First-principles data

rhombohedral KNbO3 (space group R3m) (at 6 GPa) was studied in optB88-vdW (remark: doubtful), where its reciprocal of the direction-averaged inverse hole effective mass equals 1.495 m_e.